First-principles data

At the RPBE//rev-vdW-DF2 level, the reaction Zr(MeCp)2* → Zr(cyclo[C(CH2)CHCHCHCH])(MeCp)* + H* on Si-terminated ZrSi2(021) (axes c < a < b) (remark: this method puts whole depositions too far uphill) shows a reaction energy with each species adsorbed separately of -0.11 eV.

At the r2SCAN+rVV10//rev-vdW-DF2 level, the reaction cyclo[CCH(O)CH2CH2CHCHCH2CH2]* + O* → cyclo[CCH(O)CH2CH2CCHCH2CH2]* + OH* on Rh(100) (remark: not checked against measurements) shows a reaction energy with each species adsorbed separately of -0.33 eV.